Simulation summary

Calculations on Nb- and N-doped o-HfO₂ (Pca2₁), Nb on 3.12% of cation sites and N on 1.56% of anion sites (stress-free, single Hf₃₁NbO₆₃N special quasirandom structure, lowest-barrier path found without constraints for polarization reversal in 32 formula units) with DFT (PBEsol) (remark: not checked against measurements) yield a switching barrier of 58.6 meV per formula unit.
With DFT (PBEsol), we obtain for polar orthorhombic (Pca21) HfO2 with Sr on 3.12% of the cation sites and compensating vacancies on 1.56% of the O sites ((001) film at 0% biaxial strain, one quasi-random Hf31SrO63 cell, lowest unconstrained path found for polarization reversal in 32 formula units) (remark: not checked against measurements) a switching barrier of 34.0 meV per formula unit.
With HSE06 on r²SCAN+rVV10 geometries, we obtain for polar orthorhombic (Pca21) HfO2 ((111) film at -2% biaxial strain, lowest unconstrained path found for polarization reversal in 32 formula units) (remark: not checked against measurements) a switching barrier of 28.5 meV per formula unit.
With r²SCAN+rVV10, we obtain for wurtzite-type Ga₀.₇₅Sc₀.₂₅N with aluminum substituted on 33.3% of the cation sites (zero pressure, single Ga₂₀Al₁₆Sc₁₂N₄₈ SQS realization, uniform (no nucleation or domain walls) switching through the layered hexagonal structure) (remark: not checked against measurements) a switching barrier of 209.2 meV per formula unit and an energy of the reversed state relative to the start, with the dopants left in place of 2.5 meV per formula unit.
Calculations on polar orthorhombic (Pca21) HfO₂ with Al on 6.25% of the cation sites and compensating vacancies on 1.56% of the O sites ((001) film, -2% biaxial strain, Hf₃₀Al₂O₆₃ SQS cell, homogeneous polarization switching via Pbcm with O crossing the cation planes) with DFT (PBEsol) (remark: not checked against measurements) yield a switching barrier of 133.7 meV per formula unit, an energy of the reversed state relative to the start, with the dopants left in place of 13.4 meV per formula unit and a spontaneous polarization (half the charge switched along c) of 70.1 μC/cm².
With DFT (r2SCAN), we obtain for polar o-ZrO₂ with 12.5% of the cations replaced by Ti (zero external stress, one special quasi-random Zr₂₈Ti₄O₆₄ cell, domain-wall-free switching with interchange of the spacer and polar layers) (remark: not checked against measurements; another path to the same state is lower) a switching barrier of 31.8 meV per formula unit.
Calculations on polar o-Hf₀.₅Zr₀.₅O₂ with 6.25% of the cations replaced by Ti ((111) film, εxx = εyy = -1%, single SQS cell (Hf₁₅Zr₁₅Ti₂O₆₄), lowest unconstrained switching pathway found, 32 f.u. switched) with r²SCAN+rVV10 (remark: not checked against measurements) yield a switching barrier of 37.5 meV per formula unit.
With DFT (PBEsol), we obtain for HfO₂:(Ga,Ta) in the polar Pca2₁ phase, on 12.5% and 12.5% of cation sites respectively (zero external stress, one special quasi-random Hf₂₄Ga₄Ta₄O₆₄ cell, domain-wall-free switching with interchange of the spacer and polar layers) (remark: not checked against measurements) a switching barrier of 33.3 meV per formula unit, an energy of the reversed state relative to the start, with the dopants left in place of 12.5 meV per formula unit and a spontaneous polarization (half the charge switched along c) of 45.2 μC/cm².
With DFT (r2SCAN), we obtain for wurtzite-type GaN with boron substituted on 8.33% of the cation sites (Ga₄₄B₄N₄₈ SQS (one configuration), (0001) film strained biaxially by 0%, homogeneous +P to -P or reverse switching through the layered hexagonal structure) (remark: not checked against measurements) a switching barrier of 470.6 meV per formula unit and an energy of the reversed state relative to the start, with the dopants left in place of -0.1 meV per formula unit.
With r²SCAN+rVV10, we obtain for wurtzite AlN with Ge on 18.8% of the cation sites and compensating vacancies on 6.25% of the cation sites (stress-free, one quasi-random Al36Ge9N48 cell, lowest unconstrained path found for polarization reversal in 48 formula units) (remark: not checked against measurements) a switching barrier of 71.7 meV per formula unit.
With DFT (r2SCAN), we obtain for wurtzite Al0.83Sc0.17N with La on 16.7% of the cation sites (stress-free, one quasi-random Al32Sc8La8N48 cell, uniform polarization reversal through the layered hexagonal structure) (remark: not checked against measurements) a switching barrier of 222.7 meV per formula unit, an energy of the reversed state relative to the start, with the dopants left in place of -22.1 meV per formula unit and a spontaneous polarization (half the charge switched along c) of 108.5 μC/cm².
With DFT (PBEsol), we obtain for Nb- and N-doped o-Hf₀.₅Zr₀.₅O₂ (Pca2₁), Nb on 6.25% of cation sites and N on 3.12% of anion sites (stress-free, one Hf₁₅Zr₁₅Nb₂O₆₂N₂ SQS, homogeneous ferroelectric reversal, oxygen shifting across the cation planes via the Pbcm phase) (remark: not checked against measurements) a switching barrier of 147.8 meV per formula unit, an energy of the reversed state relative to the start, with the dopants left in place of 7.1 meV per formula unit and a spontaneous polarization (half the charge switched along c) of 66.7 μC/cm².
With DFT (LDA), we obtain for polar orthorhombic (Pca21) HfO2 with Y on 6.25% of the cation sites, compensating vacancies on 1.56% of the O sites and uncompensated vacancies on 3.12% of the O sites (stress-free, one quasi-random Hf30Y2O61 cell, uniform polarization reversal with oxygen crossing the cation planes, through Pbcm) (remark: not checked against measurements; an electronic state is unsure) a switching barrier of 149.0 meV per formula unit, an energy of the reversed state relative to the start, with the dopants left in place of 18.3 meV per formula unit and a spontaneous polarization (half the charge switched along c) of 65.7 μC/cm².
With DFT (PBEsol), we obtain for wurtzite-type AlN with lanthanum on 16.7% of the cation sites, segregated to every second (0001) plane (stress-free Al₄₀La₈N₄₈ supercell, coherent polarization reversal via the layered hexagonal structure) (remark: not checked against measurements) a switching barrier of 267.6 meV per formula unit, an energy of the reversed state relative to the start, with the dopants left in place of 0.0 meV per formula unit and a spontaneous polarization (half the charge switched along c) of 120.8 μC/cm².
With DFT (LDA), we obtain for wurtzite GaN with Mg on 4.17% of the cation sites and Zr on 4.17% of the cation sites (stress-free, one quasi-random Ga44Mg2Zr2N48 cell, lowest unconstrained path found for polarization reversal in 48 formula units) (remark: not checked against measurements) a switching barrier of 114.4 meV per formula unit.
With HSE06 on r²SCAN+rVV10 geometries, we obtain for wurtzite ZnO with Mg on 66.7% of the cation sites ((0001) film at -1% biaxial strain, one quasi-random Mg32Zn16O48 cell, lowest unconstrained path found for polarization reversal in 48 formula units) (remark: not checked against measurements) a switching barrier of 56.9 meV per formula unit.
Calculations on wurtzite-type AlN with lutetium substituted on 33.3% of the cation sites (zero pressure, single Al₃₂Lu₁₆N₄₈ SQS realization, uniform (no nucleation or domain walls) switching through the layered hexagonal structure) with r²SCAN+rVV10 (remark: not checked against measurements) yield a switching barrier of 167.6 meV per formula unit, an energy of the reversed state relative to the start, with the dopants left in place of 1.9 meV per formula unit and a spontaneous polarization (half the charge switched along c) of 109.1 μC/cm².
With r²SCAN+rVV10, we obtain for polar orthorhombic (Pca21) HfO₂ with Fe on 6.25% of the cation sites and compensating vacancies on 1.56% of the O sites (stress-free, single Hf₃₀Fe₂O₆₃ special quasirandom structure, collective polarization reversal through the nonpolar tetragonal intermediate) (remark: not checked against measurements; the tetragonal structure is distorted) a switching barrier of 61.1 meV per formula unit, an energy of the reversed state relative to the start, with the dopants left in place of 5.7 meV per formula unit and a spontaneous polarization (half the charge switched along c) of 50.1 μC/cm².
Calculations on polar orthorhombic (Pca21) ZrO2 with Al on 3.12% of the cation sites and Ta on 3.12% of the cation sites (stress-free, one quasi-random Zr30AlTaO64 cell, lowest unconstrained path found for polarization reversal in 32 formula units) with DFT (PBEsol) (remark: not checked against measurements) yield a switching barrier of 23.8 meV per formula unit.
With DFT (r2SCAN), we obtain for polar o-HfO₂ with 18.8% of the cations replaced by Ce (zero external stress, one special quasi-random Hf₂₆Ce₆O₆₄ cell, domain-wall-free switching with interchange of the spacer and polar layers) (remark: not checked against measurements; another path to the same state is lower) a switching barrier of 49.8 meV per formula unit.
Calculations on Mg-Ta co-doped wurtzite AlN with 8.33% Mg and 4.17% Ta on the cation sites (zero pressure, single Al₄₂Mg₄Ta₂N₄₈ SQS realization, uniform (no nucleation or domain walls) switching through the layered hexagonal structure) with DFT (LDA) (remark: not checked against measurements) yield a switching barrier of 142.9 meV per formula unit, an energy of the reversed state relative to the start, with the dopants left in place of 3.3 meV per formula unit and a spontaneous polarization (half the charge switched along c) of 130.8 μC/cm².
With DFT (PBEsol), we obtain for wurtzite-type AlN doped with zinc on 8.33% of the cation sites and oxygen on 8.33% of the anion sites (stress-free, single Al₄₄Zn₄N₄₄O₄ special quasirandom structure, lowest-barrier path found without constraints for polarization reversal in 48 formula units) (remark: not checked against measurements) a switching barrier of 86.9 meV per formula unit.
Calculations on polar orthorhombic (Pca21) Hf₀.₅Zr₀.₅O₂ with Zn on 3.12% of the cation sites and compensating vacancies on 1.56% of the O sites (stress-free, one Zr₁₆Hf₁₅ZnO₆₃ SQS, homogeneous ferroelectric reversal, oxygen shifting across the cation planes via the Pbcm phase) with DFT (r2SCAN) (remark: not checked against measurements) yield a switching barrier of 153.0 meV per formula unit, an energy of the reversed state relative to the start, with the dopants left in place of 0.8 meV per formula unit and a spontaneous polarization (half the charge switched along c) of 67.8 μC/cm².
Calculations on polar o-ZrO₂ with 6.25% of the cations replaced by Ti (film orientation (111), biaxial strain -3%, one Zr₃₀Ti₂O₆₄ SQS, switching path: uniform, polar ↔ spacer layer swap) with r²SCAN+rVV10 (remark: not checked against measurements; the path passes a structure below both polar states) yield a switching barrier of 23.0 meV per formula unit.
With DFT (LDA), we obtain for polar orthorhombic (Pca21) ZrO2 with Nd on 6.25% of the cation sites and compensating vacancies on 1.56% of the O sites (stress-free, one quasi-random Zr30Nd2O63 cell, lowest unconstrained path found for polarization reversal in 32 formula units) (remark: not checked against measurements) a switching barrier of 24.2 meV per formula unit.
Calculations on polar orthorhombic (Pca21) Hf₀.₅Zr₀.₅O₂ with La on 6.25% of the cation sites and compensating vacancies on 1.56% of the O sites (film orientation (111), biaxial strain +2%, one Hf₁₅Zr₁₅La₂O₆₃ SQS, switching path: uniform, polar ↔ spacer layer swap) with DFT (PBEsol) (remark: not checked against measurements) yield a switching barrier of 25.1 meV per formula unit, an energy of the reversed state relative to the start, with the dopants left in place of 11.6 meV per formula unit and a spontaneous polarization (half the charge switched along c) of 39.0 μC/cm².
Calculations on ZrO₂ in the polar orthorhombic Pca2_1 phase ((111) thin film, +3% epitaxial strain, lowest unconstrained path found for ferroelectric switching of 32 f.u.) with r²SCAN+rVV10 (remark: not checked against measurements) yield a switching barrier of 11.1 meV per formula unit.
With HSE06 on r²SCAN+rVV10 geometries, we obtain for wurtzite-type Al₀.₆₇Sc₀.₃₃N with lanthanum substituted on 8.33% of the cation sites ((0001) film, εxx = εyy = +3%, single SQS cell (Al₂₈Sc₁₆La₄N₄₈), lowest unconstrained switching pathway found, 48 f.u. switched) (remark: not checked against measurements) a switching barrier of 37.6 meV per formula unit.
Calculations on wurtzite-type GaN with boron substituted on 6.25% of the cation sites (zero pressure, single Ga₄₅B₃N₄₈ SQS realization, uniform (no nucleation or domain walls) switching through the layered hexagonal structure) with DFT (LDA) (remark: not checked against measurements) yield a switching barrier of 459.1 meV per formula unit and an energy of the reversed state relative to the start, with the dopants left in place of 0.0 meV per formula unit.
Calculations on wurtzite-type Ga₀.₇₅Sc₀.₂₅N with lanthanum substituted on 16.7% of the cation sites (stress-free, single Ga₂₈Sc₁₂La₈N₄₈ special quasirandom structure, lowest-barrier path found without constraints for polarization reversal in 48 formula units) with DFT (LDA) (remark: not checked against measurements) yield a switching barrier of 35.4 meV per formula unit.
With DFT (PBEsol), we obtain for ZrO₂:(La,Nb) in the polar Pca2₁ phase, on 6.25% and 6.25% of cation sites respectively (stress-free, single Zr₂₈La₂Nb₂O₆₄ special quasirandom structure, lowest-barrier path found without constraints for polarization reversal in 32 formula units) (remark: not checked against measurements; its saddle is one of uniform reversal) a switching barrier of 19.3 meV per formula unit.
With HSE06 on r²SCAN+rVV10 geometries, we obtain for Sc- and F-doped o-HfO₂ (Pca2₁), Sc on 12.5% of cation sites and F on 6.25% of anion sites (stress-free, one Hf₂₈Sc₄O₆₀F₄ SQS, homogeneous ferroelectric reversal, oxygen shifting across the cation planes via the Pbcm phase) (remark: not checked against measurements) a switching barrier of 170.3 meV per formula unit.